DFT results

DFT-r2SCAN predicts that TiV7O12(010) surface in P1, #1 (terminated by 0.5 O (out of 2 O), with 2 O, 2 V and 2 V beneath) has an electron work function of 3.8 eV.
DFT-r2SCAN predicts that the (10-10) surface of UPdGa in P-62m (ending in Ga over Pd) has an electron work function of 4.1 eV.
DFT-r2SCAN gives CaCo2GeSi(001) surface in I4mm, #107 (Ge-terminated, with 2 Co beneath) an electron work function of 4.6 eV.
DFT-r2SCAN gives HfSe(10-11) surface in P-6m2, #187 (Se-terminated, with Hf beneath) an electron work function of 3.6 eV.
DFT-r2SCAN gives MgRu2Ga2(100) surface in P4/mbm, #127 (terminated by a half layer of Mg, with Ga beneath) an electron work function of 3.9 eV.
DFT-r2SCAN gives TbCu4Al8(110) surface in I4/mmm, #139 (terminated by 2 Al, with 2 Al and 2 Cu beneath) an electron work function of 4.4 eV.
DFT-r2SCAN predicts that PrAgPb(0001) surface in P63mc, #186 (terminated by a half layer of Pr, with Ag beneath) has an electron work function of 2.2 eV.
DFT-r2SCAN predicts that the (110) surface of BiFeO4 in I41md (ending in 2 O over BiFe) has an electron work function of 6.6 eV.
DFT-r2SCAN gives the (001) surface of Zr2Ag in I4/mmm (ending in half a plane of Ag over Zr) an electron work function of 4.1 eV.
DFT-r2SCAN predicts that Nb3S5(001) surface in P1, #1 (S-terminated, with S, Nb and S beneath) has an electron work function of 5.2 eV.
DFT-r2SCAN gives SrPt2Ge2(001) surface in P4/nmm, #129 (terminated by a half layer of Sr, with Pt beneath) an electron work function of 2.1 eV.
DFT-r2SCAN predicts that the (011) surface of MnV3(PO4)4 in Pm (ending in O over O, P, 2 O and V) has an electron work function of 6.2 eV.